DFT results

| Formula | Case | Functional | Remark | Energy barrier for migration along [-101] of the pair formed by Sn on a Cu site and a Cu vacancy [eV] | Energy barrier for migration along [1-21] of the pair formed by Sn on a Cu site and a Cu vacancy [eV] |
|---|---|---|---|---|---|
| Sn diffusion along the coincidence interface of Cu(111) with Ti-terminated TiN(111) | matched at 4:3 surface cells, rotated by 30°, TiN strained by -2.4% and -2.4% | DFT-PBEsol | the same calculation in r2SCAN missed its lab check; an idealized interface | 1.10 | 1.10 |